hybrid DFT (HSE06) gives CuCoP2O7 [P1] a calculated E_gap of 3.10 eV. r2SCAN+rVV10 gives Ca2Os2I [P63/mmc] an enthalpy of formation of -0.56 eV/atom. DFT (r2SCAN) gives V3Mo3Sn2 [R32] a mean atomic volume of 15.7 A^3/atom. DFT (r2SCAN) gives scheelite-type samarium orthoarsenate an O 2p electron count per atom (filled states) of 4.9 and a DOS-weighted average of E − E_VBM over occupied O 2p states of -2.17 eV.